Computed values

formula & symmetry & case & theory & remark & result & lab value \\
\hline
TiMoS3Se & P3m1 & neutral Se-on-Mo antisite, 24-atom cell, from the pure elements & PBE+D3(BJ) & - & defect formation energy 5.51 eV & - \\
gray tin (Sn) & - & neutral F interstitial defect, cell size N_atoms = 32 & vdW-DF2 & - & density of electronic states g(E) within roughly 0.4 eV on either side of the Fermi level 0.229 states/eV per atom & - \\
AlLiS2 (11-20) surface & P3m1 & t_film = 7.5 Å & PBEsol & - & average nearest-neighbour interatomic distance 2.233 Å; slab thickness between the outermost nuclei 6.578 Å; separation of the closest pair of atoms 2.109 Å & - \\
SnSSe & C2/m & sheet, number of layers: 2 & LDA & - & VBM depth below vacuum 6.23 eV & - \\
In2SeS & P3m1 & sheet, 1L nanosheet & GLLB-SC & - & calculated bandgap energy 3.07 eV & - \\
C15 ZrV2 & Fd-3m & Ta substituting for Zr, 1 in 8 & SevenNet-l3i5 (machine-learned potential) & - & ΔE_sub -0.49 eV & - \\
fluorite-type BaCl2 & - & substitutional K on the Ba site, x_K = 25% & PBEsol & doubtful & total spin moment m_s of the cell 0.223 μB; maximum local spin moment 0.026 μB & - \\
TaSiC2 (11-20) surface & P6_3mc & t_film = 8.0 Å & PBE & - & WF 3.95 eV & - \\
Al2NbTi3C2 & P3m1 & neutral missing Al atom (next to 6 Al, 3 Nb and 3 Ti), cell size N_atoms = 32 & LDA & - & density of electronic states g(E) within roughly 0.4 eV on either side of the Fermi level 0.492 states/eV per atom & - \\
MoWTe4 & P-6m2 & substitutional Se on the Te site (next to 3 W), 1 of 16 replaced & PBE & doubtful: it includes the strain energy of another functional's geometry & ΔE_sub -0.65 eV & - \\
HfSnS4 & P2/m & - & r2SCAN+D3(BJ) & - & cell volume per atom 22.8 A^3/atom & - \\
TaWSeTe3 & P3m1 & - & r2SCAN+rVV10 & doubtful & density of electronic states g(E) within roughly 0.4 eV on either side of the Fermi level 0.422 states/eV per atom & - \\
HfSiTe & P4/nmm & - & LDA & - & density of electronic states g(E) within roughly 0.4 eV on either side of the Fermi level 0.233 states/eV per atom & - \\
Sr2N (11-20) surface & R-3m & t_film = 7.6 Å & PBEsol & - & specific surface energy 0.58 J/m2 & - \\
Al3AsSb2 & P3m1 & substitutional Si on the Sb site (site 1 of 4), 1 of 12 replaced & PBEsol & doubtful & total spin moment m_s of the cell 0.004 μB; maximum local spin moment 0.001 μB & - \\
rutile TiO2 (100) surface & P4_2/mnm & t_film = 7.0 Å & PBE & - & CBM depth below vacuum 5.72 eV & TiO2 (rutile, P42/mnm): electron affinity 4 eV (single crystal, vacuum-reduced n-type, derived using Au work function 4.9 eV, Au Schottky barrier height) \\
Cu8O3S & P-42m & neutral missing O atom (site 2 of 2), 24-site supercell, all Δμ = 0 relative to the elemental phases & PBEsol & doubtful & defect formation energy 2.39 eV & - \\
SrF2 & - & (111) film, thickness ~10 Å, H replacing the outermost F atoms & HSE06 & - & calculated bandgap energy 5.35 eV & - \\
PdPtIr2Si4 & Pm & - & PBEsol & - & cell length a 5.421 Å; b 3.524 Å; cell length c 6.027 Å; β angle of the conventional unit cell 90.10 ° & - \\
rhombohedral Sb2Se3 & - & sheet, number of layers: 3 & rev-vdW-DF2 & doubtful: the gap is so narrow that the bands may be crossed or inverted & calculated smallest direct gap 0.178 eV & bulk Sb2Se3 (phase not stated): smallest direct gap 1.17 eV (polycrystal, stoichiometric) \\
TaNbP2 & Cm & - & PET-OMat-S (machine-learned potential) & - & bulk elastic modulus 196 GPa & - \\
FeLiP & P4/nmm & substitutional Cl on the P site, 1 of 8 replaced & MACE-MPA-0 (machine-learned potential) & - & ΔE_sub 1.47 eV & - \\
ZnCdSeTe & P3m1 & - & PBE0 & - & calculated largest gap near E_F 2.547 eV; calculated HOMO-LUMO energy gap ΔE_HL 2.547 eV & - \\
rocksalt TiN & - & substitutional O on the N site, 1 of 16 replaced & PBEsol & doubtful & ΔE_sub -1.55 eV & - \\